At the r²SCAN+rVV10 level, a Ti21ZnLi2Se42I(0001) slab (R3) shows a surface energy of 0.0 J/m².

At the DFT (r2SCAN) level, a Zn2CuTmO4(11-20) slab (P-3m1) shows a surface energy of 1.1 J/m².

At the DFT (r2SCAN) level, the (100) surface plane of hafnon (hafnium orthosilicate) shows a surface energy of 1.2 J/m².

At the DFT (r2SCAN) level, the (210) surface of InGa3N4 (Pmn21) shows a surface energy of 1.7 J/m².

According to DFT (r2SCAN), a Ta3AuBi12O28(1-10) slab (P1) (remark: may be polar) has a surface energy of 0.6 J/m².

At the DFT (r2SCAN) level, the (130) surface of La4O5Te (I-4) shows a surface energy of 0.8 J/m².

At the DFT (r2SCAN) level, a Hf5Ge3Si(11-22) slab (P6_3/mcm) shows a surface energy of 1.8 J/m².

According to DFT (r2SCAN), the (011) surface of MgTe2O5 (Pbcn) has a surface energy of 0.5 J/m².

According to r²SCAN+rVV10, an alpha′-tetraphosphorus triselenide(210) slab has a surface energy of 0.1 J/m².

According to r²SCAN+rVV10, a GaSc3O6(100) slab (P2_1/m) has a surface energy of 0.9 J/m².

According to DFT (r2SCAN), the (100) surface of ReN (Pm-3m) has a surface energy of 2.0 J/m².

According to DFT (r2SCAN), a WSc7N9(2-1-12) slab (P312) has a surface energy of 1.2 J/m².

According to DFT (r2SCAN), a Pt8V(411) slab (I4/mmm) has a surface energy of 2.0 J/m².

According to DFT (r2SCAN), a WZn3N4(120) slab (Pmn2_1) has a surface energy of 1.1 J/m².

According to r²SCAN+rVV10, an In2YTe4(0001) slab (R-3m) has a surface energy of 0.2 J/m².

According to DFT (r2SCAN), a D019 PtCo3(10-11) slab has a surface energy of 2.4 J/m².